| compound | space group | case | method | result |
|---|---|---|---|---|
| Sr5CaCd4 | P4/mmm | +2% biaxial strain in the (001) plane | SevenNet-0 (machine-learned potential) | E_strain 2.735 meV/atom; mean in-plane normal stress in the tension-positive convention 0.599 GPa |
| AlGa4In2Sb7 | #160 | +3% biaxial strain in the (11-20) plane | GGA-PBEsol | E_strain 15.56 meV/atom; mean in-plane normal stress in the tension-positive convention 2.672 GPa |
| In3AlNAs3 | P3m1 | +1.2% biaxial strain in the (0001) plane | r²SCAN | E_strain 2.940 meV/atom; mean in-plane normal stress in the tension-positive convention 1.624 GPa |
| alpha-tin | #227 | +4.5% shear strain between [001] and [110] | GFN1-xTB (tight binding) | E_strain 6.268 meV/atom; shear component of the stress tensor 1.223 GPa |